Calculated properties

Task: estimate the r²SCAN result for GaAcO3 (space group Pm-3m, cubic).
Answer: cell volume per atom 12.3 Å^3/atom

Q: What does r2SCAN+rVV10 give for DyPr2K3S6 (space group C2/m, monoclinic)?
A: The cell volume per atom is 27.1 Å^3/atom.

Task: estimate the r²SCAN result for Hg6NaF12 (space group R-3, rhombohedral).
Answer: cell volume per atom 15.5 Å^3/atom

Task: estimate the r2SCAN+rVV10 result for ZnRb2CsCl5 (space group I4/mcm, tetragonal).
Answer: cell volume per atom 30.3 Å^3/atom